silver molybdate (Ag2MoO4) [Fd-3m] by HSE (remark: of the electrons alone, at long wavelengths) → refraction index 2.02, birefringence Δn 0.000
distorted-rutile niobium dioxide [I41/a], on the r2SCAN structure by r2SCAN with independent particles and G0W0's gap (remark: at long wavelengths) → refraction index 2.97, birefringence Δn 0.286
chalcopyrite cadmium germanium arsenide [I-42d], on the r2SCAN+rVV10 structure by r2SCAN+rVV10 with independent particles and G0W0's gap (remark: at long wavelengths) → refraction index 3.70, birefringence Δn 0.128; vs expt.: refractive index 3.6 (chalcopyrite, mid-infrared), size of the birefringence 0.096 (single crystal, positive (ne > no))
indium(III) telluride (In2Te3) [Imm2] by HSE06+D3 (remark: of the electrons alone, at long wavelengths) → refraction index 3.04, birefringence Δn 0.0520
β-lithium gallate by PBE0 (remark: of the electrons alone, at long wavelengths) → refraction index 1.72, birefringence Δn 0.0286; vs expt.: refractive index 1.7131 (at 1064 nm, least principal value)
olivine-type lithium magnesium phosphate by GGA-PBEsol (remark: of the electrons alone, at long wavelengths) → refraction index 1.65, birefringence Δn 0.0205
trirutile-type nickel tantalate by PBE+D3 (remark: of the electrons alone, at long wavelengths) → refraction index 2.58, birefringence Δn 0.0624
zinc-blende BP [F-43m] by HSEsol (remark: of the electrons alone, at long wavelengths) → refraction index 2.90, birefringence Δn 0.000; vs expt.: refractive index 3.1 (zincblende, 300 K)
CaO5Te2 [P21/c] by HSEsol (remark: of the electrons alone, at long wavelengths) → refraction index 1.85, birefringence Δn 0.150
rock salt barium oxide by HSEsol (remark: of the electrons alone, at long wavelengths) → refraction index 1.93, birefringence Δn 0.000; vs expt.: refractive index 1.98 (at 589 nm, made by fusion)
orthorhombic terbium manganite, on the r2SCAN+rVV10 structure by HSE (remark: on the structure from r²SCAN+rVV10, of the electrons alone, at long wavelengths) → refraction index 2.23, birefringence Δn 0.0952
MgO [Fm-3m] by PBE+D3 (remark: of the electrons alone, at long wavelengths) → refraction index 1.79, birefringence Δn 0.000; vs expt.: refractive index 1.74 (mean index)
BaEu2O5Zn [Pnma] by HSE (remark: of the electrons alone, at long wavelengths) → refraction index 2.05, birefringence Δn 0.0278
beryllium telluride (BeTe) [F-43m], on the r2SCAN structure by r2SCAN with independent particles and HSE06's gap, at long wavelengths → refraction index 2.59, birefringence Δn 0.000; vs expt.: refractive index 2.65 (at 589 nm)
BaFeF4 [Cmc21], on the r2SCAN+D3 structure by HSE (remark: on the structure from r²SCAN+D3, of the electrons alone, at long wavelengths) → refraction index 1.54, birefringence Δn 0.0368
calcium fluoride (CaF2) [Fm-3m] by r2SCANh (remark: of the electrons alone, at long wavelengths) → refraction index 1.46, birefringence Δn 0.000; vs expt.: refractive index 1.434 (fluorite, visible light); CaF2 (Fm-3m): size of the birefringence 0.0025 (evaporated film, from columnar microstructure, optic axis normal to film)
marshite (copper(I) iodide) by RPBE (remark: of the electrons alone, at long wavelengths) → refraction index 2.45, birefringence Δn 0.000; vs expt.: refractive index 2.346 (at 589 nm, 298 K)
rutile tin dioxide by BLYP (remark: of the electrons alone, at long wavelengths) → refraction index 2.26, birefringence Δn 0.0519; vs expt.: refractive index 1.997 (at 589 nm), size of the birefringence 0.096 (cassiterite, at 589 nm, mean value, natural mineral)
La2MgTiO6 [P21/c] by PBE+D3 (remark: of the electrons alone, at long wavelengths) → refraction index 2.28, birefringence Δn 0.0339
wurtzite cadmium sulfide by r2SCAN0 (remark: of the electrons alone, at long wavelengths) → refraction index 2.20, birefringence Δn 0.0112; vs expt.: refractive index 2.6 (at 530 nm), size of the birefringence 0.017 (single crystal, at 1400 nm)
perovskite KMgF3 [Pm-3m] by DFT-LDA (remark: of the electrons alone, at long wavelengths) → refraction index 1.47, birefringence Δn 0.000; vs expt.: refractive index 1.404 (at 632.8 nm)
α-Bi2O2(SeO3) [Aem2] by PBE+D3 (remark: of the electrons alone, at long wavelengths) → refraction index 2.28, birefringence Δn 0.132
delafossite copper aluminum oxide [R-3m] by r2SCAN0 (remark: of the electrons alone, at long wavelengths) → refraction index 2.09, birefringence Δn 0.268
YIG garnet, on the r2SCAN+U structure by GGA-PBEsol (remark: on the structure from r²SCAN+U, of the electrons alone, at long wavelengths) → refraction index 3.16, birefringence Δn 0.000; vs expt.: refractive index 2.2 (garnet, single crystal, at 1310 nm)